DFT results

When CHCHC* dissociation to CHC* + CH* on Si-terminated MoSi$_2$(112) (tetragonal phase) is calculated with harmonic transition-state theory on r2SCAN+rVV10//rev-vdW-DF2 (remark: the same calculation in rev-vdW-DF2 missed its lab check on barriers; the surface itself rearranges; a much lower path may exist), the log10 of the backward rate constant in s⁻¹ (300 °C, per site at unit coverages) is -8.8.
We ran harmonic transition-state theory on rev-vdW-DF2 on the reaction Si2* → 2 Si* on Ru(10-15) (remark: this method missed its lab check on barriers) and found that its log10 of the backward rate constant in s⁻¹ (300 °C, per site at unit coverages) is 4.4.
We ran harmonic transition-state theory on rev-vdW-DF2 on SiBr* → Br* + Si* on Si-precovered Mo(110) (14.3 Si atoms/nm²) (cell cross-section 1.12 nm^2) (remark: this method missed its lab check on clean surfaces' barriers; the surface itself rearranges; the layer rearranges into a higher form than its reference, and a lower one may exist; a lower path, on which other bonds change too, may exist) and found that its log10 of the backward rate constant in s⁻¹ (300 °C, per site at unit coverages) is 5.2.